{"formula": "rutile GeO2", "sg": "P42/mnm", "case": "Al migration by the interstitial mechanism, path: the lowest for long-range travel along one line, charge +3", "xc": "DFT-PBEsol", "remark": "not checked against measurements", "Tr(ΔP)/3 between saddle and orientation-averaged ground state, positive for expansion [eV]": 2.5}
{"formula": "Ge", "case": "Be_i migration, path: the lowest for long-range travel, charge +2", "xc": "DFT-r2SCAN", "remark": "this method missed its lab check", "Tr(ΔP)/3 between saddle and orientation-averaged ground state, positive for expansion [eV]": -1.3}